We ran DFT (r2SCAN) on Hf4 P1 Se5 (space group C2/m) and found that its states at Fermi level with spin-orbit coupling is 0.29 per eV per atom.

We ran DFT (r2SCAN) on Cr1 Pd14 V1 (space group P4/mmm) and found that its nearest neighbours (Pd–Pd) is 2.71 Å, its nearest neighbours (V–Pd) is 2.71 Å and its nearest neighbours (Cr–Pd) is 2.72 Å.

When Cu3 Ga1 (space group I4/mmm) is calculated with DFT (r2SCAN), the plasma frequency is 9.28 eV, the rms Fermi velocity is 12.1 ×10⁵ m/s, the resistivity times mean free path is 6.98 ×10⁻¹⁶ Ω m², the lowest plasma frequency is 9.28 eV, the highest plasma frequency is 9.29 eV and the resistivity times mean free path along best axis is 6.98 ×10⁻¹⁶ Ω m².

We ran DFT (r2SCAN) on Cr3 Mo2 V4 (space group P-3m1) and found that its electrons per atom (filled shells, V 3d) is 3.9, its band centre from the Fermi level (filled shells, V 3d) is -1.61 eV, its electrons per atom (filled shells, Mo 4d) is 5.5, its band centre from the Fermi level (filled shells, Mo 4d) is -2.22 eV, its electrons per atom (filled shells, Cr 3d) is 5.1 and its band centre from the Fermi level (filled shells, Cr 3d) is -1.78 eV.

We ran r2SCAN+rVV10 on Br1 F4 Tl5 (space group C2/m) and found that its hole mass (at 5° from [10−1]) is 0.57 m_e, its hole mass (along b) is 0.84 m_e and its hole mass (at 19° from [101]) is 1.9 m_e.

We ran r2SCAN+U on Ba2 Co1 F6 (space group I4/mmm) and found that its bulk modulus is 67 GPa.

We ran DFT (r2SCAN) on Ca2 Ir3 Mn1 (space group R-3m) and found that its nearest neighbours (Mn–Ir) is 2.61 Å and its nearest neighbours (Ca–Ir) is 3.06 Å.

We ran r2SCAN+rVV10 on C28H28N2O8 (space group P-1) and found that its field gradient Vzz (N) is -7.05 ×10²¹ V/m², its field gradient's asymmetry (N) is 0.09, its quadrupole coupling size (N) is 3.48 MHz and its highest NQR line (N) is 2.69 MHz.

We ran r2SCAN+U+rVV10 on Br6 Co1 Cs2 Pb1 (space group C2/m) and found that its electron density of states mass is 16 m_e, its effective density of conduction states at 300 K is 1.7e+21 per cm³, its distance to the next conduction band of its spin is 0.45 eV, its hole mass is 2.4 m_e, its hole density of states mass is 3.5 m_e and its effective density of valence states at 300 K is 1.6e+20 per cm³.

We ran DFT (r2SCAN) on Ga1 In2 Zn1 (space group P4/mmm) and found that its colour CIELAB (L*) is 97, its colour CIELAB (a*) is 0.00, its colour CIELAB (b*) is 0.00 and its colour CIELAB (C*) is 0.00.

We ran r2SCAN+rVV10 on Cs1 Cu1 Se4 Sm2 (space group Cmcm) and found that its mean electron effective mass is 0.57 m_e.

We ran r2SCAN+rVV10 shifted to the HSE06 gap on As1 F2 Rb5 S4 (space group Amm2) and found that its refractive index at long wavelengths is 1.74, its electronic permittivity is 3.04, its refractive index at 589 nm is 1.79, its birefringence at long wavelengths is 0.016, its birefringence at 589 nm is 0.018 and its Abbe number is 22.

When In1 Rh1 Sc2 (space group P4/mmm) is calculated with DFT (r2SCAN), the colour CIELAB (L*) is 74, the colour CIELAB (a*) is -1, the colour CIELAB (b*) is 4 and the colour CIELAB (C*) is 5.

When Nb1 Ru4 Zr5 (space group P4/mmm) is calculated with DFT (r2SCAN), the mean Bader charge (Zr) is 1.40 e, the mean Bader charge (Nb) is -0.67 e and the mean Bader charge (Ru) is -1.58 e.

When NaTbSi2O6 (space group P-1) is calculated with DFT (r2SCAN), the mean Bader basin volume (Na) is 8.9 Å³, the mean Bader basin volume (Tb) is 14.4 Å³, the mean Bader basin volume (Si) is 2.8 Å³ and the mean Bader basin volume (O) is 17.7 Å³.

When Ta3Te4Se2 (space group C2/m) is calculated with r2SCAN+rVV10, the volume is 25.4 Å³/atom.